First-principles data

Sr2RhSbO6 [P2_1/c], lanthanum incorporated on the strontium sublattice by r²SCAN with HSE06 band edges → donor ionization energy (+1/0) 0.10 eV
Cu4HfTe4 (112) surface [I-42m], Hf-terminated, with Te beneath and, on the other side, Cu-terminated, with 2 Cu, Cu and 3 Te beneath by r²SCAN+rVV10 → surface energy γ̄ (mean of top and bottom surfaces) 0.61 J/m2, unoccupied surface-state depth (E_c − E_ss) 0.78 eV, mean direction-averaged surface stress (tensile positive) 0.0 N/m
silicon-I, substitutional aluminum dopant complexed with a substitutional phosphorus dopant by HSE → total magnetic moment in charge state 0 0 μB
Sc2TeSe2 [Immm], nitrogen incorporated on the tellurium sublattice by r²SCAN+rVV10 with HSE06 band edges → acceptor ionization energy (0/-1) 0.01 eV, acceptor level (0/-1) below E_c 1.33 eV
Cu2CdSiTe2S2 [Fmm2], sulfur monovacancy, growth conditions giving the lowest defect formation energy by r²SCAN with HSE06 band edges (remark: further charges may be stable) → formation energy at the VBM for charge state 0 1.57 eV
Ba2BiAlS5 (011) surface [Pnma], BaS-terminated, with BiS2 beneath by r²SCAN+rVV10 → surface energy σ 0.42 J/m2
ZrAu2 (001) surface [I4/mmm], Au-terminated, with Zr beneath by r²SCAN → WF 5.14 eV
C17H17ClN2O3 [P-1], oxygen monovacancy, 2i site at (0.36, 0.1, 0.65) by r²SCAN+rVV10 with HSE06 band edges (remark: Its formation energy is below zero at every Fermi level, so either the crystal takes up this defect in bulk, or a competing phase that would limit it isn't listed) → N_unpaired (q = 0) 0.00, N_unpaired (q = -1) 1, N_unpaired (q = -2) 0.00
Cu2ZnSi0.875Ge0.125S4 [Pmn2_1], random solid solution by HSE → calculated energy band gap 2.42 eV
α-quartz SiO2 [P3221], Ga on Si's site next to Mg on Si's site by PBE0 (remark: the host may rearrange around Mg_Si(0)) → pairing energy ((Ga_{Si}–Mg_{Si})⁰ from Ga_{Si}⁰ + Mg_{Si}⁰, positive = bound) 2.38 eV, pairing energy ((Ga_{Si}–Mg_{Si})⁻¹ from Ga_{Si}⁻¹ + Mg_{Si}⁰, positive = bound) 1.13 eV
cadmium tin phosphide chalcopyrite, cadmium on the tin site by r²SCAN+rVV10 with HSE06 band edges → N_unpaired (q = 0) 0.00, N_unpaired (q = -1) 1, N_unpaired (q = -2) 0.00
TiVInC (10-10) surface [P-3m1], terminated by In (out of TiVIn), with TiV (out of TiVIn) and 2 C beneath by r²SCAN → WF 4.13 eV